crystal	case	theory	remark	charge state with the lowest formation energy at every Fermi level in the In₀.₅Ga₀.₅As gap [e]
Si on Ga's site near the interface of Al2O3 on cation-terminated In0.5Ga0.5As(001)	3.7 Å into the In0.5Ga0.5As from interface 1, the upper cation-terminated (001) face of In0.5Ga0.5As against Al2O3	r²SCAN	one site in one model; shallow levels aren't counted	1